Relaxed structures from a DFT study of Pb on Al's site in In3AlAs4 (P-43m)

They can include metastable forms and reference structures, such as a clean host or a free molecule. Learned potentials proposed many of the starting structures, and made any amorphous part.

A periodic cell (Al5As24In18Pb, charge +1), relaxed in DD-RSH-CAM:
48
Lattice="-5.9727 -5.9727 5.9727 -5.9727 5.9727 5.9727 -5.9727 0 -11.9455" pbc="T T T"
As -7.383 1.415 -7.413
In -8.908 -2.934 -5.999
Al -5.961 0.001 -5.977
In -8.907 2.942 -5.936
As -4.557 1.446 -4.562
As -7.382 -1.404 -4.538
As -10.516 1.425 -4.545
As -10.395 -4.425 -4.426
In -5.976 -2.986 -2.993
In -14.883 0.038 -3.025
In -8.957 0.003 -2.986
In -3.038 -0.029 -3.037
In -5.97 2.986 -2.983
In -11.964 -2.931 -2.937
In -11.907 2.945 -2.94
As -10.509 -1.4 -1.408
As -4.556 -1.426 -1.436
As -13.37 1.415 -1.404
As -7.403 1.437 -1.441
As -10.509 4.542 -1.42
In -8.961 -2.981 -0.002
Al -11.935 0.004 0.026
Al -5.987 0.004 -0.026
In -8.96 2.971 -0.002
As -13.365 -1.428 1.435
As -7.414 -1.401 1.406
As -10.516 1.437 1.438
As -4.549 1.414 1.402
As -7.411 4.54 1.42
In -5.954 -2.929 2.932
In -6.011 2.944 2.937
In -14.881 -0.029 3.036
In -8.964 0.002 2.985
In -3.035 0.037 3.022
As -7.523 -4.423 4.422
As -4.42 4.42 4.421
As -10.539 -1.403 4.537
As -7.404 1.425 4.542
As -4.561 -1.428 4.557
As -13.362 1.447 4.561
In -9.014 2.943 5.932
In -9.013 -2.935 5.995
Al -11.962 0.001 5.977
Al -5.974 0.011 5.972
Pb -5.973 5.969 5.97
As -7.387 -1.429 7.385
As -10.536 1.415 7.411
As -7.526 4.419 7.521

A periodic cell (Al5As24In18Pb, net moment 1 μB), relaxed in DD-RSH-CAM:
48
Lattice="-5.9727 -5.9727 5.9727 -5.9727 5.9727 5.9727 -5.9727 0 -11.9455" pbc="T T T"
As -7.375 1.388 -7.434
In -8.902 -2.92 -5.98
Al -5.944 -0.001 -6.002
In -8.892 2.923 -5.963
As -13.348 -1.435 -4.566
As -4.568 1.46 -4.589
As -7.364 -1.383 -4.541
As -10.518 1.434 -4.547
As -10.346 -4.367 -4.371
In -5.983 -2.983 -2.99
In -14.872 0.008 -3.014
In -8.967 0.007 -2.997
In -3.051 0.006 -3.045
In -11.95 -2.924 -2.924
In -11.932 2.929 -2.923
As -7.407 1.439 -1.455
As -10.516 -1.374 -1.395
As -4.542 -1.439 -1.447
As -13.377 1.4 -1.377
As -10.493 4.533 -1.436
Al -5.979 0.002 -0.058
In -8.962 -2.956 -0.003
In -8.961 2.967 0
Al -11.945 0.004 0.057
As -13.377 -1.44 1.447
As -7.407 -1.375 1.392
As -4.542 1.394 1.373
As -7.427 4.533 1.434
As -10.514 1.438 1.455
In -5.97 -2.922 2.921
In -5.984 2.927 2.916
In -11.937 -2.983 2.991
In -14.869 0.006 3.041
In -8.954 0.006 2.995
In -3.045 0.007 3.012
As -7.576 -4.365 4.367
As -4.377 4.354 4.376
As -10.556 -1.381 4.541
As -7.4 1.435 4.542
As -4.571 -1.433 4.564
As -13.355 1.458 4.588
In -9.02 -2.922 5.978
Al -11.976 0.001 6.003
Al -5.974 0.009 5.972
In -9.027 2.922 5.96
Pb -5.973 5.972 5.967
As -10.544 1.39 7.435
As -7.569 4.354 7.565

A periodic cell (Al5As24In18Pb, charge -1), relaxed in DD-RSH-CAM:
48
Lattice="-5.9727 -5.9727 5.9727 -5.9727 5.9727 5.9727 -5.9727 0 -11.9455" pbc="T T T"
As -7.41 1.375 -7.467
In -8.925 -2.904 -6.029
Al -5.896 0.073 -6.025
In -8.95 2.925 -6.03
Pb -11.615 -5.661 -5.643
As -7.328 -1.319 -4.637
As -10.527 1.421 -4.551
As -9.706 -3.737 -3.73
In -6.106 -2.961 -2.981
In -14.909 -0.079 -2.983
In -8.988 -0.07 -3.021
In -3.041 -0.024 -3.043
In -12.015 2.929 -2.984
In -5.984 2.968 -3.009
In -12.001 -2.915 -2.941
As -4.588 -1.439 -1.456
As -7.428 1.406 -1.473
As -10.541 4.5 -1.458
As -10.601 -1.321 -1.36
As -13.407 1.388 -1.395
In -8.95 -2.947 -0.117
Al -5.974 0.02 -0.035
In -8.977 2.952 -0.024
Al -11.959 0.071 0.101
As -10.477 -4.478 1.364
As -13.394 -1.463 1.405
As -7.419 -1.394 1.369
As -4.534 1.407 1.391
As -7.424 4.503 1.422
As -10.543 1.49 1.504
In -6.05 -2.991 2.928
In -5.986 2.933 2.95
In -14.878 -0.069 3.042
In -3.031 -0.079 2.958
In -8.982 -0.019 2.977
As -7.468 -4.553 4.444
As -10.549 -1.432 4.541
As -4.619 -1.447 4.523
As -7.427 1.415 4.535
As -4.524 4.442 4.476
As -13.308 1.356 4.627
In -8.974 -3.012 5.899
In -9.032 2.943 5.949
Al -5.983 0.009 5.965
Al -11.908 -0.029 6.051
As -7.409 -1.448 7.339
As -7.484 4.439 7.41
As -10.507 1.385 7.46

A periodic cell (Al5As24In18Pb, charge -3), relaxed in DD-RSH-CAM:
48
Lattice="-5.9727 -5.9727 5.9727 -5.9727 5.9727 5.9727 -5.9727 0 -11.9455" pbc="T T T"
As -7.408 1.351 -7.53
As -10.52 -1.451 -7.356
As -10.524 4.517 -7.288
Al -6.012 -0.052 -6.109
In -8.874 2.938 -6.044
In -8.922 -2.973 -5.91
Al -11.9 0.037 -5.943
As -4.642 1.356 -4.695
As -13.315 4.522 -4.588
As -13.31 -1.395 -4.523
As -7.329 -1.423 -4.532
As -10.432 1.438 -4.528
As -10.402 -4.48 -4.409
In -3.066 -0.097 -3.096
In -8.912 -0.016 -2.97
In -11.983 2.927 -3.014
In -11.864 -2.929 -2.928
In -14.947 -0.119 -2.92
As -7.336 1.501 -1.52
As -10.488 4.454 -1.451
As -4.502 -1.466 -1.384
As -13.384 1.402 -1.399
As -10.456 -1.386 -1.333
Al -5.978 0.061 -0.077
Al -11.927 0.031 0.045
In -8.896 2.954 0.024
In -8.902 -2.949 0.157
As -13.301 -1.475 1.44
As -7.232 -1.369 1.431
As -4.561 1.386 1.413
As -10.453 1.404 1.485
As -7.329 4.503 1.459
In -3.022 -0.131 2.902
In -11.722 -2.931 3.011
In -14.872 -0.057 3.01
In -8.905 -0.103 3.038
In -11.905 2.961 3.028
In -5.853 2.951 3.046
In -5.941 -3.184 3.13
As -8.466 -3.653 3.494
As -7.373 1.419 4.553
As -13.406 1.465 4.593
As -10.458 -1.398 4.742
Pb -6.382 -5.183 5.632
Al -11.964 0.056 5.987
In -8.723 -3.24 6.076
In -8.921 2.918 6.056
As -10.493 1.363 7.452

A periodic cell (Al5As24In18Pb, charge -2, net moment 1 μB), relaxed in DD-RSH-CAM:
48
Lattice="-5.9727 -5.9727 5.9727 -5.9727 5.9727 5.9727 -5.9727 0 -11.9455" pbc="T T T"
As -7.403 1.362 -7.496
As -10.506 -1.465 -7.34
As -10.509 4.507 -7.312
Al -5.999 -0.044 -6.083
Al -11.91 0.017 -5.951
In -8.88 2.943 -6.012
In -8.913 -3.007 -5.906
As -4.612 1.352 -4.662
As -13.293 -1.425 -4.509
As -7.338 -1.429 -4.54
As -10.447 1.419 -4.537
As -13.344 4.487 -4.545
As -10.407 -4.523 -4.426
In -3.042 -0.09 -3.07
In -8.911 -0.018 -2.976
In -11.948 2.928 -2.997
In -11.849 -2.972 -2.927
In -14.925 -0.116 -2.921
As -7.341 1.495 -1.514
As -4.497 -1.472 -1.39
As -10.468 -1.388 -1.356
As -13.369 1.399 -1.407
As -10.483 4.469 -1.439
Al -5.949 0.068 -0.095
Al -11.926 0.025 0.038
In -8.906 2.95 0.023
In -8.928 -2.952 0.119
As -13.306 -1.463 1.439
As -7.28 -1.331 1.377
As -4.525 1.383 1.416
As -10.462 1.403 1.478
As -7.34 4.497 1.461
In -3.006 -0.12 2.944
In -5.93 -3.008 3.001
In -11.756 -2.942 2.989
In -14.861 -0.054 3.027
In -8.914 -0.086 3.034
In -5.861 2.948 3.029
In -11.907 2.967 3.015
As -8.351 -3.671 3.586
As -7.37 1.415 4.553
As -13.394 1.471 4.594
As -10.508 -1.371 4.698
Pb -6.383 -5.359 5.659
Al -11.983 0.058 6.009
In -8.844 -3.07 6.057
In -8.934 2.909 6.05
As -10.496 1.361 7.471
